Calculated properties

DFT-r2SCAN run on Al2BaHfO6 (P-1) finished: magnetization M = 0.00 μ_B/atom
r²SCAN+rVV10 run on Mg3SSe2 (C2) finished: magnetization M = 0.00 μ_B/atom
r²SCAN+rVV10 run on Nb2O11W2 (C2/m) finished: magnetization M = 0.00 μ_B/atom
r²SCAN+rVV10 run on SrPr2Sc2O7 (P21) (remark: 4f moments left out) finished: magnetization M = 0.00 μ_B/atom
DFT-r2SCAN run on AlGdLi2Nb20O32 (P1) (remark: the magnetic order is undecided) finished: magnetization M = 0.12 μ_B/atom
DFT-PBEsol run on Cu44Ge5Ni (Pmm2) finished: magnetization M = 0.00 μ_B/atom
DFT-r2SCAN run on C2GaHg2Ta4 (P6_3/mmc) finished: magnetization M = 0.00 μ_B/atom
r²SCAN+rVV10 run on Br6NaRb3Ru (R-3c) finished: magnetization M = 0.00 μ_B/atom